Cd3SSe2 (I-4m2) by Stillinger-Weber (force field) → compression modulus 56 GPa
Ni4SiGe3 (Pm), -0.75% biaxial strain in the (010) plane by PBEsol → distance from Si to its farthest first-shell neighbor 2.421 Å, lattice strain perpendicular to the (010) planes 0.986 %